* AgMnTeO$_{6}$ [#5], (001) surface, on: cation: r2SCAN+U energy of adsorption of H$_{2}$O at a metal or metalloid ion site -0.91 eV, energy of adsorption of NH$_{3}$ at a metal or metalloid ion site -1.22 eV, H$_{2}$O adsorption energy minus NH$_{3}$ adsorption energy on a metal/metalloid cation 0.31 eV